First-principles data

When Rb3Br2Cl in P-3m1, trigonal is calculated with r2SCAN+rVV10, the E(VB) − E(VB−1) is 0.00 eV. We ran r2SCAN meta-GGA on K4MgH6 in P4/mnc and found that its E(VB) − E(VB−1) is 0.00 eV. When Ag3Sc3HfS8 in C2/m is calculated with r2SCAN meta-GGA, the E(VB) − E(VB−1) is 0.31 eV. We ran r2SCAN meta-GGA on Tl2Sr(SeO4)2 in R-3m and found that its E(VB) − E(VB−1) is 0.00 eV. We ran r2SCAN meta-GGA on CsK2Ga9 in I-4m2, tetragonal and found that its E(VB) − E(VB−1) is 0.33 eV. We ran r2SCAN+rVV10 on C28H24HgN2O2S2 in P-1, triclinic and found that its E(VB) − E(VB−1) is 0.08 eV. We ran r2SCAN meta-GGA on Tl2GeTe3O12 in R-3m and found that its E(VB) − E(VB−1) is 0.01 eV. We ran r2SCAN meta-GGA on Rb2YGaSi4O12 in C2/c and found that its E(VB) − E(VB−1) is 0.00 eV. We ran r2SCAN+rVV10 on C16H12CdN10O6 in P-1 and found that its E(VB) − E(VB−1) is 0.07 eV. When Sr2TaO3N in Immm, orthorhombic is calculated with r2SCAN meta-GGA, the E(VB) − E(VB−1) is 0.89 eV. When Fr3RbS2 in P-4m2 is calculated with r2SCAN+rVV10, the E(VB) − E(VB−1) is 0.00 eV. We ran r2SCAN+rVV10 on CuIn4AlSe8 in P-42m and found that its E(VB) − E(VB−1) is 0.00 eV. We ran r2SCAN+rVV10 on C10H12La2O16 in P21/c and found that its E(VB) − E(VB−1) is 0.00 eV. We ran r2SCAN meta-GGA on Sr2RhPaO6 in Fm-3m, cubic and found that its E(VB) − E(VB−1) is 0.00 eV. We ran r2SCAN+rVV10 on AgIBr in P-1, triclinic and found that its E(VB) − E(VB−1) is 0.36 eV. When Rb2Zr(IO3)6 in R-3, rhombohedral is calculated with r2SCAN meta-GGA, the E(VB) − E(VB−1) is 0.16 eV. We ran r2SCAN meta-GGA on KBaPO4 in Pnma, orthorhombic and found that its E(VB) − E(VB−1) is 0.00 eV. We ran r2SCAN+rVV10 on spinel Y2CdS4 and found that its E(VB) − E(VB−1) is 0.00 eV. When C7H6BNO3 in P2_1/c, monoclinic is calculated with r2SCAN+rVV10, the E(VB) − E(VB−1) is 0.00 eV. When C16H14BrNO4 in P21 is calculated with r2SCAN+rVV10, the E(VB) − E(VB−1) is 0.00 eV. We ran r2SCAN meta-GGA on Rb3AgCr2O8 in P-3m1, trigonal and found that its E(VB) − E(VB−1) is 0.00 eV. We ran r2SCAN meta-GGA on LiBaYO3 in Cmcm and found that its E(VB) − E(VB−1) is 0.00 eV. We ran r2SCAN meta-GGA on Rb2TlAsF6 in R3, rhombohedral and found that its E(VB) − E(VB−1) is 1.54 eV. When Ac2GeF8 in C2 is calculated with r2SCAN meta-GGA, the E(VB) − E(VB−1) is 1.76 eV. We ran r2SCAN meta-GGA on LaAcO2Te in I4mm, tetragonal and found that its E(VB) − E(VB−1) is 0.00 eV. We ran r2SCAN+rVV10 on KAsP2S6 in P2_1, monoclinic and found that its E(VB) − E(VB−1) is 0.00 eV. When Na3Tb2ScTe6 in C2/m, monoclinic is calculated with r2SCAN+rVV10, the E(VB) − E(VB−1) is 0.00 eV. When CaBr2·4H2O in P-1, triclinic is calculated with r2SCAN+rVV10, the E(VB) − E(VB−1) is 0.01 eV. When C4H16N10O6S in P-1, triclinic is calculated with r2SCAN+rVV10, the E(VB) − E(VB−1) is 0.06 eV. We ran r2SCAN meta-GGA on Ba2HfZrN4 in P4mm, tetragonal and found that its E(VB) − E(VB−1) is 0.00 eV. We ran r2SCAN+rVV10 on C18H11IN2O in P-1, triclinic and found that its E(VB) − E(VB−1) is 0.04 eV. When CaAlSiH in P3m1, trigonal is calculated with r2SCAN meta-GGA, the E(VB) − E(VB−1) is 0.30 eV.